Calculated properties

Task: estimate the scalar-relativistic CCSD(T) result for the He–F pair (neutral atoms, isolated) (lowest-energy electronic solution found, head-on encounter, energy as ECM) (remark: not checked against measurements).
Answer: distance of closest approach (at 1 eV) 1.414 Å, distance of closest approach (at 3 eV) 1.147 Å, distance of closest approach (at 10 eV) 0.845 Å, distance of closest approach (at 30 eV) 0.564 Å, distance of closest approach (at 100 eV) 0.3815 Å and distance of closest approach (at 300 eV) 0.2485 Å

Q: What does scalar-relativistic LDA give for the Rb–Rh pair (neutral atoms, isolated) (lowest-energy electronic solution found, head-on encounter, energy as ECM) (remark: not checked against measurements)?
A: The distance of closest approach (at 1000 eV) is 0.658 Å and the distance of closest approach (at 3000 eV) is 0.4684 Å.

Task: estimate the scalar-relativistic MP2 result for an isolated pair of neutral Mn and Rh atoms (lowest electronic state found, head-on collision, by centre-of-mass energy) (remark: not checked against measurements; far from CCSD(T), as second order isn't enough).
Answer: distance of closest approach (at 10 eV) 1.382 Å and distance of closest approach (at 30 eV) 1.224 Å

Task: estimate the scalar-relativistic LDA result for an isolated pair of neutral H and Re atoms (lowest electronic state found, head-on collision, by centre-of-mass energy) (remark: not checked against measurements).
Answer: distance of closest approach (at 300 eV) 0.3705 Å, distance of closest approach (at 1000 eV) 0.2231 Å and distance of closest approach (at 3000 eV) 0.1294 Å